DFT results

We ran AM05 on the (100) face of intermetallic Mn4RhCo3 [I4/mmm] (4.0 Å thin film) and found that its net magnetization is 2.7 μB per atom.